Task: estimate the r2SCAN result for a Ga$_\text{In}$ center in cubic InPd$_{7}$ [Fm$\bar{3}$m, #225] (on 1 of 4 sublattice sites).
Answer: DOS within ~0.4 eV of E$_{F}$ 1.139 states/eV per atom

Task: estimate the TM result for a neutral V$_\text{Bi}$ center (site 1 of 2) in tetragonal Bi$_{5}$Ca$_{8}$S [I$\bar{4}$, #82] (28-atom host supercell) (remark: doubtful: the average over energy may be far from the value at the Fermi level itself, and can even change the other way).
Answer: DOS within ~0.4 eV of E$_{F}$ 0.117 states/eV per atom

Q: What does PBEsol give for an Al$_\text{Ti}$ center in A15 PtTi$_{3}$ (on 1 of 24 sublattice sites)?
A: The DOS within ~0.4 eV of E$_{F}$ is 1.152 states/eV per atom.

Q: What does r2SCAN give for a neutral Pd-on-Cu antisite (next to 3 Cu and 9 Pd) in Pd7Cu4In [P-1] (24-atom cell) (remark: doubtful: the average over energy may be far from the value at the Fermi level itself, and can even change the other way)?
A: The DOS within ~0.4 eV of E$_{F}$ is 0.634 states/eV per atom.

Task: estimate the PBEsol result for monoclinic Mn$_{3}$Ni$_{4}$Pt [C2/m, #12].
Answer: DOS within ~0.4 eV of E$_{F}$ 1.077 states/eV per atom, electron spin polarization in an energy window around E$_{F}$ 25.70 % and maximum site-projected spin moment 3.311 Bohr magnetons

Q: What does WC give for orthorhombic CoMo$_{2}$Rh$_{5}$ [Amm2, #38]?
A: The DOS within ~0.4 eV of E$_{F}$ is 0.841 states/eV per atom, the electron spin polarization in an energy window around E$_{F}$ is 0.10 % and the maximum site-projected spin moment is 0.915 Bohr magnetons.

Q: What does HSE06 give for triclinic Pd$_{5}$Se [P$\bar{1}$, #2]?
A: The DOS within ~0.4 eV of E$_{F}$ is 0.493 states/eV per atom.

Task: estimate the HSE06 result for a neutral N$_\text{i}$ center in hexagonal Ba$_{3}$N$_{3}$Ru [P6$_{3}$/m, #176] (28-atom host supercell).
Answer: DOS within ~0.4 eV of E$_{F}$ 0.541 states/eV per atom

Task: estimate the PBEsol result for a neutral Al$_\text{Y}$ center in tetragonal Al$_{4}$Ga$_{2}$PdY [P4/mmm, #123] (32-atom host supercell).
Answer: DOS within ~0.4 eV of E$_{F}$ 0.272 states/eV per atom

Task: estimate the r2SCAN+D3(BJ)-ATM result for a neutral N vacancy in Zr6NO2 [Pnnm] (36-atom cell).
Answer: DOS within ~0.4 eV of E$_{F}$ 0.533 states/eV per atom

Q: What does MS1 give for a neutral Pd-on-Ag antisite (site 1 of 3) in Pd2Ag5 [C2/m] (28-atom cell)?
A: The DOS within ~0.4 eV of E$_{F}$ is 0.299 states/eV per atom.

Task: estimate the r2SCAN result for Ge substituting for Ga in YCu3Ga2 [P63/mmc] (1 in 12).
Answer: DOS within ~0.4 eV of E$_{F}$ 0.392 states/eV per atom

Q: What does PBEsol give for Sb substituting for Bi in PtAgBi2 [P-3m1] (1 in 18)?
A: The DOS within ~0.4 eV of E$_{F}$ is 0.388 states/eV per atom.

Task: estimate the LAK result for Nb substituting for Mo in MoIr3 [P63/mmc] (25% Nb).
Answer: DOS within ~0.4 eV of E$_{F}$ 0.530 states/eV per atom

Task: estimate the rSCAN result for tetragonal Ge$_{3}$Sn$_{5}$ [I$\bar{4}$2m, #121].
Answer: DOS within ~0.4 eV of E$_{F}$ 0.052 states/eV per atom

Task: estimate the BEEF-vdW result for rutile VO2 [P42/mnm].
Answer: DOS within ~0.4 eV of E$_{F}$ 0.537 states/eV per atom, electron spin polarization in an energy window around E$_{F}$ 89.49 % and maximum site-projected spin moment 1.060 Bohr magnetons

Task: estimate the PBEsol result for a Se$_\text{Cl}$ center in orthorhombic Ag$_{2}$ClF$_{2}$ [Fddd, #70] (on 1 of 6 sublattice sites).
Answer: DOS within ~0.4 eV of E$_{F}$ 0.495 states/eV per atom

Task: estimate the r2SCAN result for monoclinic In$_{4}$PdSr [P2$_{1}$/m, #11].
Answer: DOS within ~0.4 eV of E$_{F}$ 0.367 states/eV per atom

Task: estimate the r2SCAN result for Sb substituting for Sc in rock-salt ScN [Fm-3m] (1 in 16).
Answer: DOS within ~0.4 eV of E$_{F}$ 0.171 states/eV per atom

Task: estimate the BEEF-vdW result for a neutral vanadium-on-Nb antisite defect in tetragonal Nb$_{2}$VW [P4/mmm, #123] (32-atom host supercell) (remark: not the ground state; doubtful).
Answer: DOS within ~0.4 eV of E$_{F}$ 1.266 states/eV per atom

Q: What does PBEsol give for monoclinic AgAuSb$_{2}$Te$_{2}$ [Cm, #8]?
A: The DOS within ~0.4 eV of E$_{F}$ is 0.333 states/eV per atom, the G$_{Hill}$ is 16.88 GPa, the VRH Young's modulus is 44.81 GPa, the energy of mixing ΔE$_{mix}$ (reference states: AgSbTe and AuSbTe, both in space group C2/m) is 5.946 meV atom⁻¹, the ν$_{VRH}$ is 0.328 and the longitudinal wave velocity of the polycrystalline aggregate is 2.793 km s⁻¹.

Task: estimate the LDA result for a Zr$_\text{Hf}$ center in tetragonal CuHf$_{4}$Ir$_{3}$ [I4/mmm, #139] (25% Zr doping).
Answer: DOS within ~0.4 eV of E$_{F}$ 0.610 states/eV per atom

Q: What does PBEsol give for TaWMoN3 [P3]?
A: The DOS within ~0.4 eV of E$_{F}$ is 0.575 states/eV per atom.

Task: estimate the r2SCAN+SOC result for Al substituting for Nb in L12 NbRu3 [Pm-3m] (25% Al).
Answer: DOS within ~0.4 eV of E$_{F}$ 1.098 states/eV per atom